* rhombohedral intermetallic LuNi4Ga2Al in R-3m: DFT (PBEsol) volume 13.5 Å³/atom
* Sr2PtCoSi2 in P-4m2, +1.6% biaxial strain in the (001) plane, other dimensions held: OFR2 (remark: doubtful) energy relative to the unstrained cell 4.568 meV/atom
* monoclinic Bi5SiS5 in C2/m: DFT-LDA volume 25.6 Å³/atom
* tetragonal lead titanium tin oxide Pb2TiSnO6 in P4/mmm: HSE06 hybrid DFT calculated band gap 3.07 eV
* monoclinic intermetallic YFeIn in C2/m: PET-OMat-S (machine-learned potential) bulk modulus 66 GPa
* tetragonal intermetallic Ti6RuCu in I4/mmm: PBEsol+DMFT largest lasting moment of a d shell in the paramagnet 0.163 μB, largest instantaneous moment of a d shell 1.673 μB, mass enhancement of the quasiparticles 1.188
* Mg2B3 in C2/m, on the lattice of Mg2C3: mTASK (remark: doubtful: a control may not isolate what it is meant to, or may not be quite as described) density of states within about 0.2 eV of the Fermi level 0.171 states/eV per atom
* monoclinic tin molybdenum sulfide SnMo2S8 in C2/m: rev-vdW-DF2 formation energy -0.34 eV/atom
* orthorhombic intermetallic ScNiAl2 in Cmcm, +3.6% uniaxial strain along [100], other dimensions held: N12 density of states within about 0.2 eV of the Fermi level 0.502 states/eV per atom
* trigonal intermetallic LaLuCu2Ni2 in P-3m1: revTPSS (remark: doubtful: it includes the strain energy of another functional's geometry) formation energy -0.26 eV/atom
* orthorhombic indium yttrium selenide InYSe2 in Cccm: HSE06 hybrid DFT density of states within about 0.2 eV of the Fermi level 0.224 states/eV per atom
* tetragonal intermetallic Ta4Ru5 in I4/mmm: DFT (PBEsol) calculated band gap 0.00 eV
* cubic intermetallic TiCu5 in F-43m: BEEF-vdW formation energy 0.01 eV/atom
* 1T-MnTe2 in P-3m1: r2SCAN+rVV10 formation energy -0.41 eV/atom [experiment: MnTe2 (Pa-3): formation enthalpy -30 kcal/mol (298 K)]
* rhombohedral selenium disulfide (SeS2) in R-3m: DD-RSH-CAM calculated band gap 0.93 eV
* tetragonal intermetallic Fe4IrAl5 in P4/mmm, -0.8% biaxial strain in the (001) plane: DFT (PBEsol) density of states within about 0.2 eV of the Fermi level 0.896 states/eV per atom, spin polarisation near the Fermi level -67.84 %, largest spin moment on one atom 0.755 μB, energy relative to the unstrained cell 1.509 meV/atom, mean in-plane stress, positive in tension -2.644 GPa